First-principles data

Within LAK, a neutral vacancy on the radium sublattice in cubic Ra2CaSeO6 in Fm-3m (40-atom supercell) is found to have a total spin magnetic moment of the cell of 2 μ_B and a maximum site-projected spin moment of 0.088 μ_B.
A (100) slab of tetragonal La5PSe4 in I4/mmm (8.5-Å-thick slab) was studied in HSE, where its calculated band gap equals 0.00 eV.
Within HSE, a slab cut parallel to the (100) plane of SrMg2Ag4 (film thickness ~11 Å, plane indexed on the ordered lattice) is found to have a WF of 3.81 eV.
The (100) surface of Sn5As4P in I4/mmm (4.0 Å film) was studied in GGA-PBEsol, where its calculated band gap equals 0.00 eV.
Within GGA-PBEsol, lanthanum substituting for barium (10-fold site) in tetragonal Ba3VO5 in I4/mcm (1/12 substitution) is found to have a substitutional energy of 0.33 eV.
orthorhombic CsC in Pnma was studied in r²SCAN, where its calculated smallest valence-to-conduction band gap at the same k-point equals 3.472 eV.
Within MS-PBEl, cubic CrIr3 in Pm-3m is found to have a density of states within about 0.4 eV of the Fermi energy of 0.712 states/eV per atom, a spin polarization near the Fermi level of 30.56 % and a maximum site-projected spin moment of 2.130 μ_B.
Ba3CaMg4P4H4 in I4mm was studied in r²SCAN, where its V/N equals 21.0 Å³/atom.
tetragonal SrAl3Si in I4mm was studied in r²SCAN, where its density of states within about 0.4 eV of the Fermi energy equals 0.372 states/eV per atom.
A (100) slab of tetragonal Pd2Ge in I4/mmm (13.9-Å-thick slab) was studied in r²SCAN+rVV10, where its WF equals 4.76 eV.
Within GGA-PBEsol, a (100) film of HfTi2O (about 9 Å thick (on the ordered crystal's own axes)) is found to have a density of states within about 0.2 eV of the Fermi energy of 0.880 states/eV per atom.
A (001) slab of monoclinic Sr3Au2Ge2 in C2/m (14.5-Å-thick slab) was studied in r²SCAN, where its WF equals 2.96 eV.